Computed values

crystal  system  functional  remark  Zn 2p3/2 binding energy shift relative to the substrate peak [eV]  Zn 2p3/2 initial-state shift vs. the substrate line [eV]
hydroxylated wurtzite ZnO(0001) surface with 5.6 OH per nm² in bridge sites  surface Zn atom (bonded to H and 3 O; 1.0 Å below the adsorbate-free surface's top heavy atom) beside reacted SiH4 (split into SiH3 (on O) and H (on Zn)), adsorption density 0.92 nm⁻²  r2SCAN ΔSCF on r2SCAN+rVV10 geometries  its lab check passed, but had no case like this; the slab has an unscreened polarization field; the slab's own field lowers the top's lines by roughly 0.2 eV against the substrate's; other products may be lower  -0.07  0.08